ScZnCuSe3 (Cm) / r2SCAN / volume: 24 Å³ per atom
GaInAg2Te4 (I-42m) / PET-OMat-S (machine-learned potential) / B_0: 38 GPa
Sc2MgO4 (R3m) / SCAN+rVV10 / harmonic mean of the directional hole effective masses: 2.649 m_0
V6CuAu (Pm-3) / PBEsol / lowest optical phonon frequency at Γ (imaginary shown as negative): 116.0 1/cm
Rb2PtF4Cl2 (I4/mmm) / optB88-vdW (remark: doubtful) / harmonic mean of the directional hole effective masses: 2.177 m_0
ordered AlAs0.4P0.6 (R3m), +1.5% biaxial strain parallel to (0001), zero out-of-plane strain / PBEsol / theoretical band gap E_g: 1.3 eV
AgHf4N2S (P-6m2) / HISS / theoretical band gap E_g: 0.0 eV
AgLi3Ba4As4 (Imm2) / MS1 (remark: doubtful: it includes the strain energy of another functional's geometry) / heat of formation: -1.0 eV atom⁻¹
K2ZrBr5I (I4mm) / HSE06 / theoretical band gap E_g: 3.5 eV
SrBa5B2P2O6 (P-6m2) / PBEsol / mean clamped-ion dielectric constant: 5.145 / long-wavelength index of refraction (isotropic average): 2.268 / extraordinary minus ordinary refractive index: -0.048
ordered Sr0.5Ba0.5Al (Amm2) / PBEsol / lowest optical phonon frequency at Γ (imaginary shown as negative): 76.63 1/cm / electron-phonon coupling strength λ: 0.628 / average distance an electron travels between collisions at 300 K: 2.209 nm
AuRb2Cl (Cmcm), uniaxial strain ε = +1.2% along [010] / HSE06 (remark: without LO-TO splitting) / highest phonon wavenumber at q = 0 (without LO–TO splitting): 137 1/cm